Simulation summary

## wurtzite GaN (space group P63mc), interstitial H next to interstitial N, net spin 1 μB at charge +1 and 0 μB at charge 0
HISS results
remark: such barriers missed their lab check, and real ones can be far lower
classical capture barrier from the configuration-coordinate curves (electron capture at charge +1): 0.51 eV
Marcus capture barrier (electron capture at charge +1): 0.28 eV
classical capture barrier from the configuration-coordinate curves (hole capture at charge 0): 0.32 eV
Marcus capture barrier (hole capture at charge 0): 0.38 eV

## 3C-SiC (space group F-43m), Mo-for-Si substitution, net spin 0 μB at charge +2 and 1 μB at charge +1
r2SCAN results
remark: from an extrapolated curve; such barriers missed their lab check, and real ones can be far lower
classical capture barrier from the configuration-coordinate curves (electron capture at charge +2): 0.91 eV

## wurtzite AlN (space group P63mc), As on N's site, net spin 1 μB at charge +3 and 2 μB at charge +2
r2SCAN results
remark: the spin is unsure; a lower electronic state was found; one vibration describes it poorly; one charge would lose its carrier to a band; such barriers missed their lab check, and real ones can be far lower
classical capture barrier from the configuration-coordinate curves (hole capture at charge +2): 0.83 eV

## monoclinic HfO2 (space group P21/c), Hf-site vacancy paired with H at an interstitial site, net spin 1 μB at charge -2 and 0 μB at charge -3
HSE06 results
remark: one charge is never the lowest (negative U); the carrier changes its orbital on the way; one vibration describes it poorly; such barriers missed their lab check, and real ones can be far lower
classical capture barrier from the configuration-coordinate curves (electron capture at charge -2): 1.30 eV
Marcus capture barrier (electron capture at charge -2): 1.25 eV

## c-Si, Au on a lattice site paired with Ga on a lattice site, net spin 1 μB at charge -1 and 0 μB at charge -2
HSE06 results
remark: such barriers missed their lab check, and real ones can be far lower
classical capture barrier from the configuration-coordinate curves (electron capture at charge -1): 0.02 eV
Marcus capture barrier (electron capture at charge -1): 0.02 eV
Marcus capture barrier (hole capture at charge -2): 1.72 eV

## α-Al2O3 (space group R-3c), Si-for-Al substitution, net spin 1 μB at charge 0 and 0 μB at charge -1, in a metastable form at charge 0
DD-r2SCAN results
remark: it has rearranged away from the named sites; one charge is never the lowest (negative U); such barriers missed their lab check, and real ones can be far lower
classical capture barrier from the configuration-coordinate curves (electron capture at charge 0): 0.13 eV
Marcus capture barrier (electron capture at charge 0): 0.12 eV

## beta-Ga2O3 (space group C2/m), vacancy of Ga next to interstitial H, on the Ga site with 4 O neighbours at a mean 1.84 Å, net spin 2 μB at charge +2 and 1 μB at charge +1
HSE06 results
remark: the same atoms are lower as another defect; the carrier changes its orbital on the way; one vibration describes it poorly; from an extrapolated curve; such barriers missed their lab check, and real ones can be far lower
classical capture barrier from the configuration-coordinate curves (electron capture at charge +2): 0.05 eV

## rutile TiO2 (space group P42/mnm), Tc on Ti's site, net spin 2 μB at charge +1 and 3 μB at charge 0
HISS results
remark: the carrier changes its orbital on the way; depends on the cell's size; the host also self-traps holes; from an extrapolated curve; such barriers missed their lab check, and real ones can be far lower
classical capture barrier from the configuration-coordinate curves (hole capture at charge 0): 0.10 eV

## monoclinic ZrO2 (space group P21/c), As-for-O substitution, on the O site with 4 Zr neighbours at a mean 2.21 Å, net spin 0 μB at charge +3 and 1 μB at charge +2, in a metastable form at charge +2
HISS results
remark: it has rearranged away from the named sites; one charge is never the lowest (negative U); from an extrapolated curve; such barriers missed their lab check, and real ones can be far lower
classical capture barrier from the configuration-coordinate curves (electron capture at charge +3): 0.01 eV
Marcus capture barrier (electron capture at charge +3): 0.00 eV